Compound & Symmetry & System & Functional & Remark & Result \\
\hline
4H-silicon carbide & P6$_{3}$mc, #186 & As incorporated on the C sublattice ($\mathrm{As_{C}}$), 4H, hexagonal carbon site, +1 charge state, electron-phonon scattering neglected, isotropic average & HSE06 (partly with r²SCAN force constants) + T-matrix and Boltzmann transport & the same calculation in r2SCAN missed its lab check on dopants that give free carriers; the defect's scattering is probably a little low; rough, as it's largely extrapolated to long waves & 300 K lattice thermal conductivity at a defect density of 1E21 cm-3 76.2 W/mK \\
w-aluminum nitride & - & Ta incorporated on the Al sublattice ($\mathrm{Ta_{Al}}$), charge state +2, free-carrier scattering neglected, defect concentration 1 × 10²⁰ cm⁻³, directionally averaged & r²SCAN + T-matrix and Boltzmann transport & this method missed its lab check on dopants that give free carriers & LTC at 300 K with the defect modelled solely by its mass difference ΔM 122 W/mK \\
zinc-blende indium arsenide & - & C incorporated on the In sublattice ($\mathrm{C_{In}}$), q = +1, without phonon-carrier scattering & r²SCAN + T-matrix and Boltzmann transport & this method missed its lab check on dopants that give free carriers; the defect's scattering is probably a little low; the host's gap nearly or wholly closes in this functional & lattice thermal conductivity κ$_{L}$ (300 K, 1e17 defects/cm³) 24.1 W/mK; κ$_{lat}$(300 K) at a defect concentration of 1×10¹⁸ cm⁻³ 23.9 W/mK; lattice thermal conductivity at 300 K for a defect concentration of 1 × 10¹⁹ cm⁻³ 22.0 W/mK; lattice thermal conductivity (LTC) with 1 × 10^20 defects/cm^3 at T = 300 K 14.7 W/mK; 300 K lattice thermal conductivity at a defect density of 1E21 cm-3 6.66 W/mK \\
indium gallium zinc oxide & R3m, #160 & O vacancy, ordered structure, O site coordinated by 1 Ga and 3 Zn, neutral charge state, defect concentration 1×10²⁰ cm⁻³ & r²SCAN + T-matrix and Boltzmann transport & this method missed its lab check; the real, disordered material conducts heat much less well; a lower structure may have been missed; this charge state may not be the stable one & κ$_{L}$ (⊥ c, 300 K) 20.6 W/mK; lattice contribution to the thermal conductivity in the c direction at 300 K 15.7 W/mK \\
3C-gallium phosphide & - & F incorporated on the P sublattice ($\mathrm{F_{P}}$), 1E20 defects/cm3 of charge +2, F relaxes away from the ideal site, phonon scattering by carriers not included & HSE06 (partly with r²SCAN force constants) + T-matrix and Boltzmann transport & the same calculation in r2SCAN missed its lab check on dopants that give free carriers & LTC at 300 K with the defect modelled solely by its mass difference ΔM 110 W/mK \\
corundum-type gallium oxide & - & C incorporated on the Ga sublattice ($\mathrm{C_{Ga}}$), charge state +1, off-center C, free-carrier scattering neglected, defect concentration 1×10²⁰ cm⁻³, directionally averaged & HSE06 (partly with r²SCAN force constants) + T-matrix and Boltzmann transport & the same calculation in r2SCAN missed its lab check on dopants that give free carriers & LTC at 300 K with the defect modelled solely by its mass difference ΔM 14.3 W/mK \\
α-Al2O3 & R-3c & P on Al's site, neutral, averaged over directions & PBEsol (partly with r²SCAN force constants) + T-matrix and Boltzmann transport & the same calculation in r2SCAN missed its lab check & lattice thermal conductivity κ$_{L}$ (300 K, 1e17 defects/cm³) 36.4 W/mK; κ$_{lat}$(300 K) at a defect concentration of 1×10¹⁸ cm⁻³ 36.3 W/mK; lattice thermal conductivity at 300 K for a defect concentration of 1 × 10¹⁹ cm⁻³ 35.3 W/mK; lattice thermal conductivity (LTC) with 1 × 10^20 defects/cm^3 at T = 300 K 28.9 W/mK; 300 K lattice thermal conductivity at a defect density of 1E21 cm-3 15.9 W/mK \\
cubic diamond (carbon) & - & substitutional Pd ($\mathrm{Pd_{C}}$), q = -1, S = 3/2, without phonon–carrier scattering, n$_{def}$ = 1×10²⁰ cm⁻³ & r²SCAN + T-matrix and Boltzmann transport & this method missed its lab check on dopants that give free carriers; leaves out scattering by the defect's spin or reorientation & lattice thermal conductivity at 300 K with a boundary scattering length of 20 nm 62.3 W/mK; lattice thermal conductivity at 300 K with a boundary scattering length of 100 nm 169 W/mK; lattice thermal conductivity at 300 K with a boundary scattering length of 1000 nm 320 W/mK \\
ZB indium phosphide & - & Sb incorporated on the In sublattice ($\mathrm{Sb_{In}}$), charge state +1, 1 unpaired electron, free-carrier scattering neglected & PBEsol (partly with r²SCAN force constants) + T-matrix and Boltzmann transport & the same calculation in r2SCAN missed its lab check on dopants that give free carriers; the defect's scattering is probably a little low; leaves out scattering by the defect's spin or reorientation; from a small supercell, whose images affect the defect strongly & lattice thermal conductivity κ$_{L}$ (300 K, 1e17 defects/cm³) 50.8 W/mK; κ$_{lat}$(300 K) at a defect concentration of 1×10¹⁸ cm⁻³ 48.0 W/mK; lattice thermal conductivity at 300 K for a defect concentration of 1 × 10¹⁹ cm⁻³ 36.5 W/mK; lattice thermal conductivity (LTC) with 1 × 10^20 defects/cm^3 at T = 300 K 20.2 W/mK; 300 K lattice thermal conductivity at a defect density of 1E21 cm-3 8.31 W/mK \\